Calculated properties

Within HSE06 hybrid DFT, MnPdPt$_{14}$ (P4/mmm, no. 123) is found to have a near-Fermi-level density of states (DOS, window half-width ≈ 0.4 eV) of 0.677 states/eV per atom, a spin polarisation near the Fermi level of -34.06 % and a maximum spin magnetic moment on a single atom of 4.342 Bohr magnetons. Al$_7$NiTi$_4$ (Immm, no. 71) was studied in r²SCAN-L, where its near-Fermi-level density of states (DOS, window half-width ≈ 0.4 eV) equals 0.551 states/eV per atom.